Formula; Case; Method; Remark; σ_peak (O K-edge absorption, 1st of 2 peaks) [Mb]; O K-edge XANES peak height (absolute cross section, 2nd of 2 peaks) [Mb]
amorphous InGaZnO4 of low density (5.53 g/cm³); O atom (neighbours Ga at 1.88 Å (which has 4 O), Zn at 1.96 Å (4 O), In at 2.40 Å (6 O), In at 2.41 Å (6 O)), defect-free, quenched sample 3, 1 eV broadening, energy scale calibrated to ZnO's measured peak; r²SCAN with half a core hole; "not checked against measurements; a learned potential made the glass"; 1.06; 1.02